At the rev-vdW-DF2 level, the reaction CHCCHCCH* → CHCCH* + CHC* on Mo(321) (remark: not checked against measurements) shows an energy change of the surface reaction, each species adsorbed on its own of -0.56 eV. According to r²SCAN+rVV10//rev-vdW-DF2, *SiCl₂I → *SiClI + *Cl on NiSi₂(111) (Si-terminated) (remark: not checked against measurements) has an energy change of the surface reaction, each species adsorbed on its own of 0.05 eV. At the RPBE//rev-vdW-DF2 level, Si₂* → 2 Si* on Al/Ir-terminated IrAl(110) (remark: not checked against measurements) shows an energy change of the surface reaction, each species adsorbed on its own of -0.71 eV. At the optB88-vdW//rev-vdW-DF2 level, the reaction CH2NH2* → CH2* + NH2* on Al/Ni-terminated NiAl(110) (remark: not checked against measurements) shows an energy change of the surface reaction, each species adsorbed on its own of 0.09 eV. At the ωB97M-V//r²SCAN+rVV10 level, the reaction O-H* + Hf(NEtMe)4 → O-Hf(NEtMe)3* + HNEtMe (Hf(NEtMe)4 = tetrakis(ethylmethylamido)hafnium) at a full inhibitor layer of (dimethylamino)trimethylsilane (bound by SiMe3(NMe2) + H* → SiC3H9* + C2H7N; 2.8 per nm²) on a-SiO₂ with a surface OH coverage of 4.1 per nm² (1.45 nm² cell) (remark: not checked against measurements; one patch of a glass that a learned potential made; the separated products may be too high; the slab has a lower form) shows a reaction energy to the fully separated products, referenced to the separated reactants of -0.06 eV. According to optB88-vdW//rev-vdW-DF2, the elementary step *SiI₂OC(CH₃)(CHC(CH₃)(O)) → *acac + *SiI₂ over CoSi₂(111) (Si-terminated) (acac: acetylacetonate) (remark: not checked against measurements) has an energy change of the surface reaction, each species adsorbed on its own of 0.41 eV. According to RPBE//rev-vdW-DF2, the reaction Ru(Me-amd)* + O* → Ru* + CH3NC(CH3)(O)NCH3* on Ru(10-11) (Me-amd: N,N'-dimethylacetamidinate) (remark: this method puts whole depositions too far uphill) has an energy change of the surface reaction, each species adsorbed on its own of 0.76 eV. At the r²SCAN on r²SCAN+rVV10 geometries level, the reaction Ta-O + H2O → Ta-OH + H-O of one molecule with one Ta-O bond in vitreous Ta₂O₅ (at one 2.06 Å bond picked for a low transition state, with the attacked Ta bonded to 5 O, and the leaving O to 2 Ta at an angle of 139° to the bond) (remark: the same calculation in r2SCAN+rVV10 missed its lab check on reaction energies; a learned potential made the glass; other bonds change too; the search is unsure in glasses with a metal; the attacked bond doesn't fully break) shows an energy change on reaction, starting from the free gas and the gas-free glass (negative when favoured) of -0.31 eV. At the r²SCAN+rVV10 level, the reaction Hf-O + H2O → Hf-OH + H-O of one molecule with one Hf-O bond in vitreous Hf₂Si₂O₅N₂ (lowest found in a search over such bonds) (remark: this method missed its lab check on reaction energies; a learned potential made the glass; the search is unsure in glasses with a metal; the attacked bond doesn't fully break) shows an energy change on reaction, starting from the free gas and the gas-free glass (negative when favoured) of -2.45 eV. According to r²SCAN+rVV10, the reaction O-H* + HfCl4 → O-HfCl3* + HCl at a full inhibitor layer of butylphosphonic acid (bound by BuPO3H2 + OH* → PC4H10O3* + H2O; 4.5 per nm²), less one molecule per cell, on hydroxylated m-ZrO₂(-111) with 4.5 bridging OH/nm² (1.33 nm² cell) (remark: not checked against measurements; other bonds change too; the reference layer relaxed to a lower form) has a reaction energy before product desorption, relative to the separated reactants of -0.07 eV. According to r²SCAN+rVV10//rev-vdW-DF2, the reaction Si2H6* → 2 SiH3* on Ni-terminated δ-Ni2Si(100) (axes b < a < c) (remark: not checked against measurements) has an energy change of the surface reaction, each species adsorbed on its own of -1.06 eV. At the optB88-vdW//rev-vdW-DF2 level, the surface dissociation step SiH₂SiH₂(ad) → 2 SiH₂(ad) on CoSi(100), Co/Si termination (remark: not checked against measurements) shows an energy change of the surface reaction, each species adsorbed on its own of 0.34 eV. At the r²SCAN+rVV10 level, the etch step *TiBr2 + *Br → TiBr3(g) (the Ti is an adatom, and takes Br from the terrace) on Ti(0001) with 0.8 Br per nm² on its terrace (1.19 nm² cell) (remark: not checked against measurements; other bonds change too; r2SCAN+rVV10's magnetism here may be an artefact; the open-shell product is less sure) shows an energy change of reaction through to fully separated products of 5.24 eV, an E_des(product) of 5.09 eV and a desorption energy of the gaseous product from its lowest adsorbed form found of 4.91 eV. At the RPBE//rev-vdW-DF2 level, the elementary step C₂H₅* → C₂H₄* + H* at the Al/Sc-terminated (111) surface of Al₃Sc (remark: not checked against measurements) shows an energy change of the surface reaction, each species adsorbed on its own of 0.17 eV. At the rev-vdW-DF2//r²SCAN+rVV10 level, the reaction Ru(PhEt)(Et-chd) → Ru(PhEt)* + Et-chd (Ru(PhEt)(Et-chd) = (1-ethyl-1,4-cyclohexadiene)(ethylbenzene)ruthenium) on β-Si₃N₄(0001) slab carrying 6.0 OH and 6.0 NH surface groups per nm² (1.50 nm² cell) (remark: not checked against measurements; the slab has a lower form) shows a reaction energy to the fully separated products, referenced to the separated reactants of 2.27 eV. According to rev-vdW-DF2, *MoO₂ → *MoO + *O on Mo₃Si(110) (Si-terminated) (remark: this method puts whole depositions too far uphill) has an energy change of the surface reaction, each species adsorbed on its own of 0.81 eV.